{"formula": "HNMe2 adsorbed on bare NiSi(010), in the setting Pnma, whose b is the shortest axis", "case": "coverage 0.89 per nm², intact", "xc": "r²SCAN+rVV10", "remark": "the thin slab distorts; the surface is metastable, as it has a lower form", "minimum N-Si distance between adsorbate N and surface Si [Å]": 1.96, "largest change in C–N bond distance upon adsorption [Å]": 0.033, "largest change in N–H bond distance upon adsorption [Å]": 0.015, "largest change in C–H bond distance upon adsorption [Å]": -0.012}